Calculations on Ga₃Co₄Mn (#166) with r²SCAN yield a shear elastic modulus of 78.7 GPa, a Young's modulus (Y) of 204 GPa, a Poisson ratio of 0.30, a crystallographic density D_x of 8.84 g cm⁻³, a bulk modulus of elasticity of 168 GPa and an A^U of 2.3.
With r²SCAN, we obtain for HfZn11Al (C2/m) a shear elastic modulus of 62.7 GPa, a Young's modulus (Y) of 157 GPa, a Poisson ratio of 0.25, a crystallographic density D_x of 8.07 g cm⁻³, a bulk modulus of elasticity of 106 GPa and an A^U of 0.21.
With r²SCAN, we obtain for HfTi2NiPd3As4 (Pm) a shear elastic modulus of 58.1 GPa, a Young's modulus (Y) of 153 GPa, a Poisson ratio of 0.32, a crystallographic density D_x of 8.69 g cm⁻³, a bulk modulus of elasticity of 140 GPa and an A^U of 0.26.
Calculations on Ga₂AuAgTe₄ (#82) with r²SCAN+rVV10 yield a shear elastic modulus of 19.1 GPa, a Young's modulus (Y) of 51.3 GPa, a Poisson ratio of 0.34, a crystallographic density D_x of 6.65 g cm⁻³, a bulk modulus of elasticity of 53.3 GPa and an A^U of 0.81.
With r²SCAN, we obtain for GaCu₂SrS₄ (#121) a shear elastic modulus of 28.8 GPa, a Young's modulus (Y) of 75.5 GPa, a Poisson ratio of 0.31, a crystallographic density D_x of 4.33 g cm⁻³, a bulk modulus of elasticity of 61.3 GPa and an A^U of 0.39.
Calculations on Zr₅K₄O₁₂ (#164) with r²SCAN yield a shear elastic modulus of 59.9 GPa, a Young's modulus (Y) of 157 GPa, a Poisson ratio of 0.31, a crystallographic density D_x of 4.34 g cm⁻³, a bulk modulus of elasticity of 139 GPa and an A^U of 0.57.
With r²SCAN, we obtain for Mo2Rh5Ir (Amm2) a shear elastic modulus of 152 GPa, a Young's modulus (Y) of 392 GPa, a Poisson ratio of 0.29, a crystallographic density D_x of 13.3 g cm⁻³, a bulk modulus of elasticity of 308 GPa and an A^U of 0.07.
Calculations on Fe₄NdSb₁₂ (#204) with r²SCAN yield a shear elastic modulus of 60.0 GPa, a Young's modulus (Y) of 143 GPa, a Poisson ratio of 0.19, a crystallographic density D_x of 7.86 g cm⁻³, a bulk modulus of elasticity of 76.4 GPa and an A^U of 0.28.
Calculations on C₁₄H₁₅N₃O (#4) with r²SCAN+rVV10 yield a shear elastic modulus of 5.3 GPa, a Young's modulus (Y) of 14.1 GPa, a Poisson ratio of 0.32, a crystallographic density D_x of 1.38 g cm⁻³, a bulk modulus of elasticity of 12.7 GPa and an A^U of 2.1.
Calculations on PtSrP (#187) with r²SCAN yield a shear elastic modulus of 41.0 GPa, a Young's modulus (Y) of 107 GPa, a Poisson ratio of 0.31, a crystallographic density D_x of 7.89 g cm⁻³, a bulk modulus of elasticity of 88.3 GPa and an A^U of 0.34.
Calculations on AuNb₄Ta₅ (#123) with r²SCAN yield a shear elastic modulus of 51.9 GPa, a Young's modulus (Y) of 143 GPa, a Poisson ratio of 0.38, a crystallographic density D_x of 13.6 g cm⁻³, a bulk modulus of elasticity of 193 GPa and an A^U of 0.17.
Calculations on Ba3CoRu2O9 (Cmcm) with r²SCAN+U yield a shear elastic modulus of 54.5 GPa, a Young's modulus (Y) of 142 GPa, a Poisson ratio of 0.30, a crystallographic density D_x of 6.63 g cm⁻³, a bulk modulus of elasticity of 119 GPa and an A^U of 0.27.
Calculations on Y2(CN2)3 (R-3c) with r²SCAN yield a shear elastic modulus of 22.2 GPa, a Young's modulus (Y) of 60.9 GPa, a Poisson ratio of 0.37, a crystallographic density D_x of 2.77 g cm⁻³, a bulk modulus of elasticity of 67.3 GPa and an A^U of 3.0.
Calculations on langasite-type Ga₂Ba₃Ge₄O₁₄ with r²SCAN yield a shear elastic modulus of 52.7 GPa, a Young's modulus (Y) of 137 GPa, a Poisson ratio of 0.29, a crystallographic density D_x of 5.50 g cm⁻³, a bulk modulus of elasticity of 111 GPa and an A^U of 0.24.
Calculations on Ga₈Pt₆Mg (#148) with r²SCAN yield a shear elastic modulus of 51.4 GPa, a Young's modulus (Y) of 138 GPa, a Poisson ratio of 0.35, a crystallographic density D_x of 11.8 g cm⁻³, a bulk modulus of elasticity of 148 GPa and an A^U of 0.10.
With r²SCAN+rVV10, we obtain for C₈H₁₂CdN₆O₄S₂ (#14) a shear elastic modulus of 8.7 GPa, a Young's modulus (Y) of 23.2 GPa, a Poisson ratio of 0.33, a crystallographic density D_x of 1.88 g cm⁻³, a bulk modulus of elasticity of 20.2 GPa and an A^U of 1.9.
Calculations on Ti₆Sr₂O₁₃ (#12) with r²SCAN+U yield a shear elastic modulus of 62.1 GPa, a Young's modulus (Y) of 161 GPa, a Poisson ratio of 0.30, a crystallographic density D_x of 4.28 g cm⁻³, a bulk modulus of elasticity of 126 GPa and an A^U of 0.74.
Calculations on SrV4O10 (Cm) with r²SCAN+U yield a shear elastic modulus of 48.6 GPa, a Young's modulus (Y) of 125 GPa, a Poisson ratio of 0.29, a crystallographic density D_x of 3.90 g cm⁻³, a bulk modulus of elasticity of 90.3 GPa and an A^U of 0.75.
Calculations on VNi₂AgS₄ (#111) with r²SCAN yield a shear elastic modulus of 13.8 GPa, a Young's modulus (Y) of 37.3 GPa, a Poisson ratio of 0.35, a crystallographic density D_x of 4.05 g cm⁻³, a bulk modulus of elasticity of 40.0 GPa and an A^U of 5.1.
Calculations on Ga₃Dy (#166) with r²SCAN yield a shear elastic modulus of 49.6 GPa, a Young's modulus (Y) of 123 GPa, a Poisson ratio of 0.24, a crystallographic density D_x of 8.17 g cm⁻³, a bulk modulus of elasticity of 77.5 GPa and an A^U of 0.09.
With r²SCAN, we obtain for RhNiP (#129) a shear elastic modulus of 89.0 GPa, a Young's modulus (Y) of 237 GPa, a Poisson ratio of 0.33, a crystallographic density D_x of 9.00 g cm⁻³, a bulk modulus of elasticity of 234 GPa and an A^U of 0.21.
With r²SCAN, we obtain for BaCuInSn2 (Imm2) a shear elastic modulus of 27.3 GPa, a Young's modulus (Y) of 69.6 GPa, a Poisson ratio of 0.28, a crystallographic density D_x of 6.89 g cm⁻³, a bulk modulus of elasticity of 51.7 GPa and an A^U of 0.28.
Calculations on Ga₃Pt₅ (#65) with r²SCAN yield a shear elastic modulus of 52.0 GPa, a Young's modulus (Y) of 144 GPa, a Poisson ratio of 0.39, a crystallographic density D_x of 16.5 g cm⁻³, a bulk modulus of elasticity of 212 GPa and an A^U of 1.0.
Calculations on VY₂O₅ (#19) with r²SCAN+U yield a shear elastic modulus of 67.0 GPa, a Young's modulus (Y) of 176 GPa, a Poisson ratio of 0.31, a crystallographic density D_x of 5.03 g cm⁻³, a bulk modulus of elasticity of 154 GPa and an A^U of 0.41.
With r²SCAN, we obtain for Ir₂NbHf (#123) a shear elastic modulus of 86.8 GPa, a Young's modulus (Y) of 233 GPa, a Poisson ratio of 0.34, a crystallographic density D_x of 16.5 g cm⁻³, a bulk modulus of elasticity of 245 GPa and an A^U of 0.54.
Calculations on Mn2Fe4GeSi (R-3m) with r²SCAN yield a shear elastic modulus of 78.8 GPa, a Young's modulus (Y) of 200 GPa, a Poisson ratio of 0.27, a crystallographic density D_x of 7.73 g cm⁻³, a bulk modulus of elasticity of 144 GPa and an A^U of 3.5.
Calculations on La2CuS4 (P21/c) with r²SCAN yield a shear elastic modulus of 30.5 GPa, a Young's modulus (Y) of 79.2 GPa, a Poisson ratio of 0.30, a crystallographic density D_x of 5.02 g cm⁻³, a bulk modulus of elasticity of 63.5 GPa and an A^U of 0.44.
With r²SCAN, we obtain for IrRu₄Ni (#38) a shear elastic modulus of 164 GPa, a Young's modulus (Y) of 421 GPa, a Poisson ratio of 0.28, a crystallographic density D_x of 13.7 g cm⁻³, a bulk modulus of elasticity of 325 GPa and an A^U of 0.23.
With r²SCAN+rVV10, we obtain for AlPSe₄ (#23) a shear elastic modulus of 7.1 GPa, a Young's modulus (Y) of 18.5 GPa, a Poisson ratio of 0.30, a crystallographic density D_x of 3.70 g cm⁻³, a bulk modulus of elasticity of 12.1 GPa and an A^U of 13.
With r²SCAN, we obtain for VSrH₂O (#140) a shear elastic modulus of 71.6 GPa, a Young's modulus (Y) of 173 GPa, a Poisson ratio of 0.21, a crystallographic density D_x of 4.59 g cm⁻³, a bulk modulus of elasticity of 98.1 GPa and an A^U of 0.08.
With r²SCAN+rVV10, we obtain for VNb₂Se₆ (#2) a shear elastic modulus of 18.9 GPa, a Young's modulus (Y) of 46.9 GPa, a Poisson ratio of 0.24, a crystallographic density D_x of 5.75 g cm⁻³, a bulk modulus of elasticity of 27.9 GPa and an A^U of 4.9.
With r²SCAN+rVV10, we obtain for La₄N₂Te₂S (#12) a shear elastic modulus of 30.7 GPa, a Young's modulus (Y) of 78.2 GPa, a Poisson ratio of 0.27, a crystallographic density D_x of 6.08 g cm⁻³, a bulk modulus of elasticity of 57.1 GPa and an A^U of 0.41.